Computed values

Formula  Space group  Functional  Largest lasting moment of a d shell in the paramagnet [μB]  Largest instantaneous moment of a d shell [μB]  Mass enhancement of the quasiparticles
MgZr2Mo  P4/mmm  PBEsol+DMFT  0.117  1.724  1.040